First-principles data

Q: What does M06 give for double perovskite Sr$_2$CoNbO$_6$ (Fm$\bar{3}$m)?
A: The calculated widest gap near the Fermi level is 4.399 eV and the calculated gap between filled and empty levels is 4.399 eV.